Task: estimate the DFT-PBEsol result for the polar Pca2₁ phase of Hf0.5Zr0.5O2 with 12.5 cat.% Nb and N on 6.25% of anion sites (0 GPa, Hf14Zr14Nb4O60N4 quasirandom supercell, single configuration, single domain, 1-axis on the long axis, 3-axis on the polarization vector as defined from cubic fluorite) (remark: not checked against measurements).
Answer: C44 84 GPa, C55 87 GPa and C66 124 GPa

Q: What does DFT (LDA) give for the polar Pca2₁ phase of ZrO2 with 6.25 cat.% Y and F on 3.12% of anion sites (0 GPa, Zr30Y2O62F2 quasirandom supercell, single configuration, single domain, 1-axis on the long axis, 3-axis on the polarization vector as defined from cubic fluorite) (remark: not checked against measurements)?
A: The C44 is 84 GPa, the C55 is 89 GPa and the C66 is 123 GPa.

Task: estimate the r2SCAN+rVV10 result for ZrO2:Lu (Pca2₁, 18.8% cation-site substitution, 4.69% of O sites vacant for charge balance) (0 GPa, Zr26Lu6O61 quasirandom supercell, single configuration, single domain, 1-axis on the long axis, 3-axis on the polarization vector as defined from cubic fluorite) (remark: not checked against measurements; the polar phase is strongly distorted).
Answer: C44 64 GPa, C55 64 GPa and C66 74 GPa

Task: estimate the DFT (LDA) result for La,W-codoped polar orthorhombic HfO2 (Pca2₁) with 12.5% La and 6.25% W on the cation sites (0 GPa, Hf26La4W2O64 quasirandom supercell, single configuration, single domain, 1-axis on the long axis, 3-axis on the polarization vector as defined from cubic fluorite) (remark: not checked against measurements).
Answer: C44 78 GPa, C55 71 GPa and C66 104 GPa